DFT (r2SCAN) gives an O atom (bonded to 2 Ga and 1 Zn; 3.23 Å from the defect) at interstitial H (charge -1; as H on metal; nearest metals Ga at 1.6 Å, Zn at 2.3 Å, Zn at 2.5 Å, In at 3.1 Å and Ga at 3.1 Å) in amorphous InGaZnO4 (cooled at 270 K/ps) (remark: not checked against measurements; a learned potential made the glass; usually not the lowest form at this charge; without the cell's charged background, about 0.2 eV higher per unit of positive charge; with the core hole its sign may differ) an initial-state O 1s binding-energy shift (relative to its element's mean in the defect-free film) of -0.06 eV and an initial-state O 1s binding-energy shift (relative to the same atom without the defect) of -0.18 eV.